Calculated properties

Task: estimate the DFT (r2SCAN) result for HfZr2SnO8 in I-4 (remark: doubtful: it includes the strain energy of another functional's geometry).
Answer: HfZrO4–ZrSnO4 mixing energy (I41/a endmembers as reference) -1.001 meV/atom